Ge1 Si1 Sn2 (space group P-4m2), -1.5% (001) biaxial strain, out-of-plane dimension fixed
functional: DFT-HSE06
computed band-gap energy: 0.66 eV

Cu3 Mo4 Pt1 (space group Fmm2)
functional: DFT-HSE06
computed band-gap energy: 0.00 eV

Al1 In1 P1 Sb1 (space group Pmm2)
functional: DFT-HSE06
computed band-gap energy: 0.88 eV

Cl1 Po1 (space group C2/m), +2.25% (001) biaxial strain
functional: HISS
computed band-gap energy: 1.19 eV

Ge1 Hf1 O8 Pb2 (space group Cmm2), in the unit cell of HfSn<sub>2</sub>GeO<sub>8</sub>
functional: DFT-HSE06
computed band-gap energy: 2.57 eV

Ir1 Nd1 Si3 (space group I4mm), in the unit cell of NdCoSi<sub>3</sub>
functional: PBEsol+U
computed band-gap energy: 0.00 eV

Ga2 S1 Te1 (space group R3m), at 2 GPa
functional: MN12-SX
computed band-gap energy: 1.31 eV

Au1 In2 Sc3 (space group P4/mmm)
functional: PBEsol+SOC
computed band-gap energy: 0.00 eV

K2RbYI6 (space group R3)
functional: r²SCAN0
computed band-gap energy: 5.72 eV

Ge7S5SeTe (space group R3m)
functional: DFT-PBEsol
computed band-gap energy: 0.21 eV

Ga1 Li1 S1 Se1 (space group I2<sub>1</sub>2<sub>1</sub>2<sub>1</sub>)
functional: GW (G0W0 from HSE06)
computed band-gap energy: 4.48 eV

Ag1 In3 Sb2 Te2 (space group P-4m2)
functional: GAM
computed band-gap energy: 0.00 eV

As2 Ga5 P2 Sb1 (space group Imm2)
functional: B3LYP
computed band-gap energy: 1.53 eV

Al1 Ga1 N1 Sb1 (space group P3m1)
functional: AM05
computed band-gap energy: 0.00 eV

Os1 Sb4 (space group C222<sub>1</sub>)
functional: TASK
computed band-gap energy: 0.65 eV

Nb3 Rh1 (space group Pm-3n), -0.5% axial strain in the [110] direction
functional: DFT-HSE06
computed band-gap energy: 0.00 eV
measured: unstrained Nb3 Rh1 (A15, Pm-3n): band gap 0 eV (a metal, no gap)